Task: estimate the HSE06 on r²SCAN geometries result for molybdenum interstitial in amorphous Al2O3 (charge q = +2, EF − E_VBM = Eg/2, mean of the per-cell minimum-energy sites) (remark: not checked against measurements; a learned potential made the glass; the glass settled further in some cells).
Answer: solution energy relative to a free Mo atom -3.30 eV

Q: What does LDA on r²SCAN geometries give for the coherent (111) twin boundary in InSb (F-43m) (twin of rotation type, equibiaxial in-plane tensile strain of 2%) (remark: not checked against measurements)?
A: The fault energy per unit area is 22.6 mJ/m².

Q: What does RPBE//rev-vdW-DF2 give for the surface reaction CH3CH2CH(a) → CH3CH2C(a) + H(a) on the N termination of ε-TaN(10-11)?
A: The reaction barrier measured from the adsorbed reactant is 0.51 eV.

Task: estimate the r²SCAN result for N_O in amorphous In-Ga-Zn-O (In:Ga:Zn = 3:1:1) (on O site, pre-defect bond distances to Zn/In/In = 1.92/2.06/2.08 Å) (remark: a learned potential made the glass; not checked against measurements, and a related check on crystals missed; a single hole may be bound too weakly; one site in one model).
Answer: effective Hubbard correlation energy U of the defect 0.33 eV